{"formula": "trigonal PtAuPb2", "sg": "P-3m1, trigonal", "xc": "GGA-PBEsol", "density of states within about 0.2 eV of the Fermi energy [states/eV per atom]": 0.440, "Fermi velocity averaged over the Fermi surface [10⁵ m/s]": 8.566}
{"formula": "rhombohedral Rh4Ir", "sg": "R-3m, rhombohedral", "xc": "BEEF-vdW", "density of states within about 0.2 eV of the Fermi energy [states/eV per atom]": 1.239}
{"formula": "A15 V3Si", "sg": "Pm-3n", "xc": "GGA-PBEsol", "density of states within about 0.2 eV of the Fermi energy [states/eV per atom]": 1.526}
{"formula": "orthorhombic CaCd", "sg": "Pnma, orthorhombic", "case": "constrained to the CaZn lattice", "xc": "r2SCAN meta-GGA", "density of states within about 0.2 eV of the Fermi energy [states/eV per atom]": 0.712}
{"formula": "CrMnSe4", "sg": "C2/m", "xc": "r2SCAN meta-GGA", "density of states within about 0.2 eV of the Fermi energy [states/eV per atom]": 0.327, "spin polarization near EF [%]": 48.80, "largest atomic spin magnetic moment [μB]": 3.353}
{"formula": "hexagonal ditungsten trinitride", "xc": "optB86b-vdW", "density of states within about 0.2 eV of the Fermi energy [states/eV per atom]": 0.402}
{"formula": "ScPt2Pb", "sg": "Cmcm", "xc": "WC", "density of states within about 0.2 eV of the Fermi energy [states/eV per atom]": 0.480}
{"formula": "rhombohedral SbBTe", "sg": "R-3m, rhombohedral", "xc": "r2SCAN meta-GGA", "density of states within about 0.2 eV of the Fermi energy [states/eV per atom]": 0.389}
{"formula": "hexagonal V4AuAlGe2", "sg": "P-6m2, hexagonal", "xc": "AM05", "density of states within about 0.2 eV of the Fermi energy [states/eV per atom]": 1.038}
{"formula": "tetragonal HfTiAg", "sg": "I4mm, tetragonal", "xc": "LAK", "density of states within about 0.2 eV of the Fermi energy [states/eV per atom]": 0.373, "Fermi velocity averaged over the Fermi surface [10⁵ m/s]": 4.808}
{"formula": "La2Pd2Sn", "sg": "P4/mbm", "xc": "HSE12", "density of states within about 0.2 eV of the Fermi energy [states/eV per atom]": 0.401}
{"formula": "WGe2", "sg": "I4/mmm", "case": "+1.2% biaxial strain in the (110) plane", "xc": "optB88-vdW", "density of states within about 0.2 eV of the Fermi energy [states/eV per atom]": 0.348, "Fermi velocity averaged over the Fermi surface [10⁵ m/s]": 4.516, "elastic strain energy [meV/atom]": 5.206, "average in-plane normal stress (+ tensile, − compressive) [GPa]": 4.048}
{"formula": "orthorhombic TaRh2", "sg": "Immm, orthorhombic", "case": "constrained to the TaPt2 lattice", "xc": "AM05", "density of states within about 0.2 eV of the Fermi energy [states/eV per atom]": 1.149, "Fermi velocity averaged over the Fermi surface [10⁵ m/s]": 3.046}
{"formula": "D022 niobium trialuminide", "case": "+2% biaxial strain parallel to (110)", "xc": "LDA (VWN)", "density of states within about 0.2 eV of the Fermi energy [states/eV per atom]": 0.172, "Fermi velocity averaged over the Fermi surface [10⁵ m/s]": 2.832}
{"formula": "cubic LiInGe", "sg": "F-43m, cubic", "case": "constrained to the LiInSn lattice", "xc": "optB88-vdW", "density of states within about 0.2 eV of the Fermi energy [states/eV per atom]": 0.146, "GH [GPa]": 17.83, "Young's modulus E in the Hill approximation [GPa]": 37.81, "stiffness matrix element C11 [GPa]": 39.36, "stiffness matrix element C12 [GPa]": 1.81, "stiffness matrix element C44 [GPa]": 17.22}
{"formula": "tetragonal V7Ag", "sg": "I4/mmm, tetragonal", "xc": "r2SCAN+rVV10", "remark": "doubtful: the average over energy may be far from the value at the Fermi level itself, and can even change the other way", "density of states within about 0.2 eV of the Fermi energy [states/eV per atom]": 1.007}